Computed values

| formula | symmetry | system | theory | calculated band gap [eV] |
|---|---|---|---|---|
| BeCdGe2As4 | I-4 | +2% uniaxial strain along [001], other dimensions held | DSH+SOC | 0.84 |
| TiAgAl | P63/mmc | - | HSE06 hybrid DFT | 0.00 |
| Sc₃In₂GaN₆ | Amm2 | - | DD-r²SCANH+SOC | 2.03 |
| silyl bromide | Cmc2₁ | under 2 GPa pressure | HSE06+D3 | 5.80 |